DFT results

r²SCAN run on Zr4RuIr3 (#139) finished: perceptual lightness L* = 75, a* (CIELAB colour) = 4, CIELAB b* = 4, C* value in CIELAB color space = 6
r2SCAN+rVV10 run on WMo2Te2Se2S2 (#156) finished: perceptual lightness L* = 69, a* (CIELAB colour) = -1, CIELAB b* = -2, C* value in CIELAB color space = 3
r²SCAN run on Hf2Pd9Al (#123) finished: perceptual lightness L* = 82, a* (CIELAB colour) = 0.00, CIELAB b* = -2, C* value in CIELAB color space = 2
r²SCAN run on YRhIr2B (#123) finished: perceptual lightness L* = 76, a* (CIELAB colour) = 2, CIELAB b* = -3, C* value in CIELAB color space = 4
r²SCAN run on Ca2PdAu6 (P-3m1) finished: perceptual lightness L* = 81, a* (CIELAB colour) = 0.00, CIELAB b* = 2, C* value in CIELAB color space = 2
r²SCAN run on CaRuIn4 (#51) finished: perceptual lightness L* = 80, a* (CIELAB colour) = -1, CIELAB b* = 1, C* value in CIELAB color space = 2
r²SCAN run on NiPt4Au (P4/mmm) finished: perceptual lightness L* = 86, a* (CIELAB colour) = 2, CIELAB b* = 5, C* value in CIELAB color space = 5
r²SCAN run on Mo3Rh5 (Amm2) finished: perceptual lightness L* = 85, a* (CIELAB colour) = 0.00, CIELAB b* = 0.00, C* value in CIELAB color space = 0.00
r²SCAN run on PdPt2Zn8 (Immm) finished: perceptual lightness L* = 86, a* (CIELAB colour) = 0.00, CIELAB b* = 16, C* value in CIELAB color space = 16
r2SCAN+rVV10 run on mitrofanovite Pt3Te4 (#166) finished: perceptual lightness L* = 85, a* (CIELAB colour) = -2, CIELAB b* = 3, C* value in CIELAB color space = 4
r²SCAN run on LaCu4Ag8 (I4/mmm) finished: perceptual lightness L* = 85, a* (CIELAB colour) = 2, CIELAB b* = 11, C* value in CIELAB color space = 12
r²SCAN run on Sc6Rh5Au (#65) finished: perceptual lightness L* = 71, a* (CIELAB colour) = 9, CIELAB b* = 18, C* value in CIELAB color space = 20
r²SCAN run on TaGe2 (#129) finished: perceptual lightness L* = 70, a* (CIELAB colour) = 1, CIELAB b* = -5, C* value in CIELAB color space = 5
r2SCAN+rVV10 run on Ba2YS3 (#164) finished: perceptual lightness L* = 26, a* (CIELAB colour) = -3, CIELAB b* = -21, C* value in CIELAB color space = 21
r2SCAN+U run on CaScCr2O8 (#119) finished: perceptual lightness L* = 51, a* (CIELAB colour) = 0.00, CIELAB b* = -6, C* value in CIELAB color space = 6
r2SCAN+rVV10 run on BaRuAs (#129) finished: perceptual lightness L* = 65, a* (CIELAB colour) = 7, CIELAB b* = -5, C* value in CIELAB color space = 9
r²SCAN run on MgCo4Sn6 (I-42m) finished: perceptual lightness L* = 75, a* (CIELAB colour) = 0.00, CIELAB b* = 0.00, C* value in CIELAB color space = 0.00
r²SCAN run on YPdSi3 (P2/m) finished: perceptual lightness L* = 76, a* (CIELAB colour) = 1, CIELAB b* = 0.00, C* value in CIELAB color space = 1
r²SCAN run on Ti5Os4Be (#123) finished: perceptual lightness L* = 80, a* (CIELAB colour) = 0.00, CIELAB b* = -3, C* value in CIELAB color space = 3
r2SCAN+rVV10 run on BaAlBi2 (#129) finished: perceptual lightness L* = 68, a* (CIELAB colour) = -3, CIELAB b* = -3, C* value in CIELAB color space = 4
r²SCAN run on Ca3Pd2Ga4 (#12) finished: perceptual lightness L* = 83, a* (CIELAB colour) = -2, CIELAB b* = 2, C* value in CIELAB color space = 3
r²SCAN run on Zr2Ni2Sn (#136) finished: perceptual lightness L* = 78, a* (CIELAB colour) = 1, CIELAB b* = 1, C* value in CIELAB color space = 1
r²SCAN run on Ba3Ag2Ga2 (#12) finished: perceptual lightness L* = 74, a* (CIELAB colour) = 2, CIELAB b* = 8, C* value in CIELAB color space = 8
r²SCAN run on Au2In3Sn (#160) finished: perceptual lightness L* = 90, a* (CIELAB colour) = -3, CIELAB b* = 0.00, C* value in CIELAB color space = 3